Computed values

Formula & Space group & System & Theory & Cell volume per atom [Å^3/atom] \\
\hline
Al1 Pb1 Zn1 Zr1 & Pmmm, no. 47 & biaxial ε∥ = -1.6%, (001) plane & PET-OMAD-S (machine-learned potential) & 18.9 \\
Hg3 Mg1 Se2 Te2 & P3m1, no. 156 & - & PET-OMat-S (machine-learned potential) & 33.2 \\
Ag3 Se4 Zr1 & Fmm2, no. 42 & - & PET-OMat-S (machine-learned potential) & 27.9 \\
Bi2 Gd2 Zn1 & Ibam, no. 72 & - & PBE+U & 29.1 \\
Ni1 Si3 Ti1 & Cmmm, no. 65 & - & DFT-r2SCAN & 14.1 \\
BaSbO3 & C2/m & - & SevenNet-l3i5 (machine-learned potential) & 15.8 \\
Bi1 Sc2 Se1 & R3m, no. 160 & - & MS1 & 23.8 \\
indium selenobromide & P21/m, no. 11 & - & r²SCAN+D3(BJ) & 28.4 \\